Computed values

We ran r²SCAN on AuCu3 (space group I4/mmm) and found that its DOS within ~0.4 eV of EF is 0.275 states/eV per atom. We ran r²SCAN on Li3AgH4Se4 (space group P2) and found that its hole effective mass (harmonic mean over directions) is 0.758 mₑ. We ran DFT-LDA on MgRu2CoC (space group P4/mmm) and found that its calculated electronic band gap is 0.00 eV. When CrFePt6 (space group P4/mmm) (1 + 1 superlattice) is calculated with MS-B86bl, the DOS within ~0.4 eV of EF is 0.945 states/eV per atom, the spin polarization near EF is 21.66 % and the highest spin magnetic moment among all atomic sites is 3.460 μ_B.